Si-F acid hydrolysis of SiH2(SiH3)-F with H3O⁺ (halogen-etched Si cluster model, aqueous), extra explicit waters: 3, etchant: 1 M, mechanism: associative by LC-ωPBE-D3(BJ)/SMD//B3LYP-D4 (remark: this method missed its lab check; probably too high, as the hydronium must stay beside the bond) → Gibbs free energy barrier at 25 °C (largest rise from the reactants or any preceding minimum) 69.0 kJ/mol, base-10 logarithm of the per-bond Eyring rate in s⁻¹ at 25 °C and an etchant concentration of 1 mol L⁻¹ 0.7
Ru(0001) (clean surface), reaction HfCp(NMe2)3 → Hf(C5H5)(NMe2)2* + NMe2* (HfCp(NMe2)3 = (cyclopentadienyl)tris(dimethylamido)hafnium) at a full inhibitor layer of acetylacetone (enol) (bound by Hacac → C5H7O2* + ½ H2; 2.5 per nm²), less one molecule per cell,, A = 1.57 nm², P = 10 Pa by transition-state theory on rev-vdW-DF2//r2SCAN+rVV10 (remark: not checked against measurements; from a constrained structure, not a true saddle; with estimated vibrations) → log k (base 10, k in s⁻¹) for the surface reaction from the adsorbed state at 250 °C -6.4
gaseous TeI, name: tellurium monoiodide by ωB97M-V//ωB97X-D3(BJ) → Te 5p AO contribution to the excess-electron MO (optimized anion) 90 %, I 5p AO contribution to the excess-electron MO (optimized anion) 9 %, r.m.s. radius of the attached electron's orbital in the geometry-optimised anion 1.9 Å
amorphous SiO2 with 4.1 OH per nm², reaction [C2F3O2]* + MoCl5 → Cl* + [C2F3O2]MoCl4 at a full inhibitor layer of CF3COOH (bound by CF3COOH + OH* → C2O2F3* + H2O; 3.4 per nm²), 1.45 nm² cell, gas at 10 Pa by transition-state theory on r2SCAN+rVV10 (remark: not checked against measurements; one patch of a glass that a learned potential made; the slab has a lower form; with estimated vibrations) → activation energy for reaction out of the adsorbed state from the Arrhenius equation at 400 °C 1.92 eV, log10 A (s⁻¹), reaction from the adsorbed state, 400 °C 13.2, log k (base 10, k in s⁻¹) for the surface reaction from the adsorbed state at 400 °C -1.2, log kb (base 10, backward reaction, s⁻¹) at 400 °C 3.9, log10 of the reaction probability at 400 °C -14.1
Ca5Cu2Cd (I4/mcm), r2SCAN structure by PBEsol + Boltzmann transport with a constant mean free path (remark: the same calculation in r2SCAN missed its lab check) → apparent Hall density at T = 295 K based on the magnitude of the average RH 78.9 ×10²² cm⁻³, Hall mobility per nanometre of carrier mean free path (T = 295 K) 0.0360 cm²/Vs
the reaction cyclo[C(CH2CH3)(Si)CHCHCHCH]* → (EtCp)* + Si* on Si-terminated CoSi2(111) by RPBE//rev-vdW-DF2 → activation energy (Ea) relative to the adsorbed reactant state 0.97 eV
a-HfO2 (6.7 OH/nm²), surface Hf atom (bonded to 6 O, and to F of the adsorbate; 3.1 Å below the adsorbate-free surface's top heavy atom) beside reacted ClF3 (split into ClF (with no bond to the surface) and 2 × F (on Hf)), adsorbed at a surface density of 0.84 × 10¹⁴ per cm² by HSE06 ΔSCF on r2SCAN+rVV10 geometries (remark: its lab check passed, but had no case like this; one small patch, and a learned potential made the glass; other products may be lower; less sure for a transition metal in a compound) → Hf 4f7/2 core-level shift with respect to the substrate line 0.28 eV
gas-phase reaction Ag(NEt2) → AgH + EtN=CHMe by r2SCAN-D4//PBE0-D3(BJ) (remark: not checked against measurements) → enthalpy of activation at 298 K (one step) 150.2 kJ/mol
aqueous-phase [W(OH)3(H2O)3]+, octahedrally coordinated, triplet spin state by ωB97M-V/SMD//B3LYP-D4 with 12 explicit outer waters → average net IAO charge on all outer waters combined 0.36 e
(OH + H)/Ge(100)-(2×1) with one pair on every dimer and all pairs oriented alike along the row, band of the Ge-O stretch of OH bonded to Ge (one mode per cell) at the reacting site after the step O-H* + Hf(NEtMe)4 → O-Hf(NEtMe)3* + HNEtMe, supercell cross-section 1.3 nm² by PBEsol (remark: not checked against measurements; the product may have lower forms) → integrated IR absorption intensity per cell, polarised along the surface normal 11 km/mol
aqueous-phase Si–N bond scission via acidic hydrolysis with H3O⁺ at the Si(NH2)2-NH site of a Si(NH2)2NH(SiH2NH) ring cluster representing silicon nitride, 3 extra explicit H2O, [etchant] = 1 M, associative alternative to the lowest pathway found by ωB97M-V/C-PCM//B3LYP-D4 (remark: this method missed its lab check; ωB97M-V's Si-N barriers are far below those from measured etch rates) → Gibbs free energy barrier at 25 °C (largest rise from the reactants or any preceding minimum) 22.9 kJ/mol
gaseous (cyclopentadienyl)tris(dimethylamido)zirconium (ZrCp(NMe2)3), C atom (bonded to 3 H and N; one of 6 alike), in the isolated-molecule limit by r2SCAN ΔSCF on r2SCAN+rVV10 geometries (remark: its lab check passed, but lacked some of these elements) → carbon 1s ionisation energy referred to the vacuum level and calibrated against one measured line 290.79 eV, C 1s CLS relative to C coordinated to 4 H in an isolated CH4 molecule -0.05 eV, ΔBE_initial(C 1s) vs. C bonded to 4 H in CH4(g) 0.91 eV, screening term in ΔEB(C 1s) relative to C bound to 4 H in CH4(g) -0.96 eV
Mo3Si (Pm-3n), Ni_Si by RPBE + defect scattering theory (remark: not checked against measurements) → dilute-limit defect resistivity per at.% 11.6 μΩ cm per at.%
an O vacancy in amorphous InGaZnO4 of low density (4.75 g/cm³), 168-atom sample no. 5 by DD-PBE0 (remark: a learned potential made the glass; not checked against measurements; corrected for the glass's own relaxation) → Em (long-range, from the deepest site), q = +2 1.51 eV
P21/c monoclinic Hf0.5Zr0.5O2 with 6.25% La and 6.25% Sc cation-site substitution and 3.12% compensating O-site vacancies, cell and ions relaxed to zero stress, single Hf14Zr14La2Sc2O62 SQS cell by LDA (remark: not checked against measurements) → pseudocubic short-axis length 5.106 Å, middle pseudocubic lattice parameter 5.168 Å, pseudocubic long-axis length 5.235 Å
α-Al2O3 (R-3c), Al_i, charge -2, spin 1/2, about C3 symmetry, nucleus: Al with 3 O at 1.81 Å and 1 Al at 2.25 Å, 4.67 Å from the atom with the most spin by HSE06 (remark: the state is in doubt; the isotropic part lacks core polarization) → ²⁷Al principal hyperfine constant Aii (smallest in magnitude) 14.0 MHz, ²⁷Al principal hyperfine constant Aii (middle in magnitude) 14.0 MHz, principal ²⁷Al hyperfine coupling of largest magnitude 17.6 MHz
zircon-type HfSiO4, H_i, charge 0, spin 1/2, about C2 symmetry, nucleus: Hf with 8 O at 2.11 to 2.29 Å, 2.87 Å from the atom with the most spin, mean of 2 alike by HSE06 (remark: this charge is never the stable one) → local spin population from Voronoi analysis -0.002 electrons, atomic d spin population ρd (PAW sphere) -0.002 electrons
α-YAl3, single-crystalline, (11-20) top surface, in-plane current with I ⟂ [0001], specularity parameter p = 0 at all surfaces by r2SCAN + a Boltzmann size-effect model (remark: not checked against measurements; its bulk resistivity comes from a calculation that missed its lab check) → film resistivity ρ at t = 5 nm, T = 295 K 50.9 μΩ-cm, film resistivity ρ at t = 10 nm, T = 295 K 36.8 μΩ-cm, film resistivity ρ at t = 20 nm, T = 295 K 29.4 μΩ-cm
gas-phase DEA reaction SiOF + e⁻ → SiO + F⁻ by B2GP-PLYP-D3(BJ)//ωB97X-D3(BJ) (remark: not checked against measurements) → thermochemical threshold at 0 K 0.22 eV
reaction RhH(PF3)4(g) + Al(C2H5)3(g) → RhAl(s) + 4 PF3(g) + 3 C2H4(g) + 2 H2(g) by r2SCAN+rVV10//rev-vdW-DF2 (remark: this method missed its lab check, putting depositions too far uphill) → electronic energy of reaction 3.44 eV, Gibbs reaction energy at 200 °C, all gases at 1 bar each -1.89 eV, Gibbs reaction energy at 300 °C, all gases at 1 bar each -2.85 eV, Gibbs reaction energy at 400 °C, all gases at 1 bar each -3.80 eV
V_O defect in the interface region of a-Al2O3 on a-In3GaZn2O8, site in the amorphous In3GaZn2O8 film, 6.7 Å off interface 2, CN = 4 (In) by HSE06 (remark: one site in one model; one charge is only metastable; the glass itself may hold the carrier; the defect moves or rebonds away from this site; not converged with the cell's size; a lower structure may be missing; this method missed its lab check; includes rebonding) → mass-weighted distortion ΔQ (+2/0) 32.1 amu^½ Å
first transition state in the aqueous cleavage of the Si-Si bond of Si(OH)3-SiH2BH3⁻ (a cluster model of boron-doped silicon) by F⁻, 3 further explicit waters, etchant at 1 mol/L, associative path; at this point: Si-F forms by ωB97M-V/SMD//B3LYP-D4 (remark: continuum solvation is poor at so high a charge) → Wiberg bond index (WBI) for the Si-Si bond to the departing group 0.90, intrinsic atomic orbital (IAO) charge on the Si center 1.49 e, IAO charge on the leaving Si 0.24 e, Wiberg bond order of the Si–F bond being formed 0.20
Pca2₁ HfO2 with Ce on 6.25% of cation sites, the dopants filling neighbouring cation planes one after another along b, 0 GPa, relaxed Hf30Ce2O64 supercell, single domain, 1-axis on the long axis, 3-axis on the polarization vector as defined from cubic fluorite by LDA (remark: not checked against measurements) → second-order elastic constant C11 415 GPa, second-order elastic constant C22 409 GPa, second-order elastic constant C33 389 GPa, second-order elastic constant C23 141 GPa, second-order elastic constant C13 135 GPa, second-order elastic constant C12 171 GPa
gaseous BCl2(OPh)⁺, doublet, cation of: dichloro(phenoxy)borane by ωB97X-D3(BJ) → Hirshfeld spin population on the phenoxo ligand 0.97
a-InGaZnO (In:Ga:Zn = 3:1:1), Ga atom (bonded to 4 O at 1.83 to 1.93 Å), quenched sample no. 1, free of defects by r2SCAN with semicore states (remark: such values missed their lab check; a learned potential made the glass) → nuclear quadrupole coupling constant C_Q of ⁷¹Ga -18.4 MHz
bixbyite In2O3 (Ia-3), Ge on In's site, in its lowest form at each charge by r2SCAN (remark: not checked against measurements) → algebraically smallest eigenvalue of Pij, the elastic dipole tensor, in the +1 charge state with EF at the valence-band edge (positive if the crystal expands) -12.1 eV, intermediate principal value of the elastic dipole tensor (positive = expansive) for charge state +1, Fermi level at the VBM -12.1 eV, largest principal elastic dipole component, q = +1, Fermi level referenced to and set at the VBM (positive sign for lattice dilation) -8.2 eV
a Si dangling bond (backed by three Si) near the interface of Al2O3 on Si(001), 0.5 Å into the Si from interface 2, the lower (001) face of Si against Al2O3, total charge 0, reaction: Si• + H2 → Si-H + H by HISS (remark: one path at one site in one model; the released atom ends up bonded, not free; the same calculation in HSE06 missed its lab check) → forward barrier height 1.01 eV, reverse barrier 1.04 eV, reaction energy (negative = exothermic) -0.03 eV
Lu-doped wurtzite GaN with Lu on 8.33% of cation sites, (0001) film, +1% epitaxial strain, one Ga44Lu4N48 SQS supercell by PBEsol (remark: not checked against measurements) → static k value perpendicular to the c-axis at fixed strain 10.70, static dielectric constant parallel to c at constant strain, ε∥^S 12.04
AlH3/Co(0001) adsorption system by detailed balance with unit sticking on r2SCAN+rVV10//rev-vdW-DF2 (remark: the same calculation in rev-vdW-DF2 missed its lab check on binding energies; some starts fell apart, so it may be short-lived) → log10 of the desorption rate constant in s⁻¹ at 200 °C -10.5, log10 of the desorption rate constant in s⁻¹ at 300 °C -5.8, log10 of the desorption rate constant in s⁻¹ at 400 °C -2.6
cubic TiSrO3, La_Ti by r2SCAN with HSE06 band edges (remark: less sure for a partly filled d or f shell; the host's gap is unsure; this method missed its lab check) → trap level Et − Ev (+1/−1) 0.93 eV, trap depth Ec − Et (+1/−1) 2.40 eV
zinc-blende GaAs, Pt_Ga, net spin moment: 2 μB for charge +1, 3 μB for charge 0 by r2SCAN (remark: the spin is unsure; from an extrapolated curve; such barriers missed their lab check, and real ones can be far lower) → classical thermal barrier for hole capture from the 1D configuration-coordinate model, starting charge state 0 0.03 eV
the gas-phase dissociative ionization e⁻ + SnH3(SiMe3) → SnH2(SiMe3) + H⁺ + 2 e⁻ by B2GP-PLYP-D3(BJ)//ωB97X-D3(BJ) (remark: not checked against measurements) → thermochemical threshold at 0 K 16.61 eV